SiFCH$_3$ adsorbed on the (111) facet of CoSi$_2$ with Si as the terminating layer; rev-vdW-DF2 (remark: this method missed its lab check); formation energy relative to CH$_4$(g), SiH$_4$(g), HF(g) and H$_2$(g): -1.79 eV
amorphous In$_2$O$_3$ (a-In$_2$O$_3$), In atom (bonded to 6 O; 3.52 Å from the defect) at an O vacancy holding two H (charge +2; as one H on metal and a hydroxyl; the missing O was bonded to 4 In; nearest metals In at 2.0 Å, In at 2.1 Å, In at 2.7 Å, In at 2.8 Å and In at 3.8 Å); r2SCAN meta-GGA (remark: such values missed their lab check, which had only other elements; a learned potential made the glass); indium-115 quadrupolar coupling C_Q: -80 MHz; η (EFG): 0.22
near-interface oxygen vacancy in the a-HfO$_2$/a-InGa$_3$Zn$_2$O$_8$ stack with 2 La substituted for 2 Hf next to the vacancy, 0.2 Å deep in a-HfO$_2$, measured from interface 1; HSE06 hybrid DFT (remark: one site in one model); total spin magnetisation in charge state 0: 0.00 μ_B
Al substituting for Ni at the coincidence interface of NiAl(110) with Si-terminated 3C-SiC(111), most stable site, one antisite atom per 1.16 nm², matched at 10:14 surface cells, rotated by 10.9°, SiC strained by 1.4% and -0.6%; r2SCAN meta-GGA (remark: an idealized interface, with no sites tried inside the SiC); shortest Al-Al bond length at the antisite atom: 2.56 angstrom; minimum Al-Ni distance from the antisite atom: 2.59 angstrom; minimum Al-Si distance from the antisite atom: 2.70 angstrom; minimum Al-C distance from the antisite atom: 3.17 angstrom; local magnetic moment (Hirshfeld) on the Al antisite atom: 0.00 μ_B; Voronoi atomic volume of the antisite Al atom: 14.3 Å^3